AlGaPt2Sr (I-4m2, #119) was studied in MACE-MPA-0 (machine-learned potential), where its formation energy from the elements equals -0.92 eV/atom.
Co2SrGeP (I4mm, #107) was studied in r2SCAN+rVV10 (remark: doubtful: it includes the strain energy of another functional's geometry), where its formation energy from the elements equals -0.62 eV/atom.
Within GGA-PBEsol, Ga3CuIr4 (I4/mmm, #139) is found to have a formation energy from the elements of -0.30 eV/atom.
Within r²SCAN, Zn4Pt8SiGe3 (Cm, #8) is found to have a formation energy from the elements of -0.52 eV/atom.
Within GGA-PBEsol, Sc4GeO8 (C2/m, #12) is found to have a formation energy from the elements of -3.11 eV/atom.
V2TaN3 (R32, #155) was studied in GGA-PBEsol, where its formation energy from the elements equals -1.33 eV/atom.
ReAgKBr6 (P312, #149) was studied in GGA-PBEsol, where its formation energy from the elements equals -0.73 eV/atom.
Within DFT-LDA, Ga2BaB2O7 (R32, #155) (remark: doubtful: it includes the strain energy of another functional's geometry) is found to have a formation energy from the elements of -2.59 eV/atom.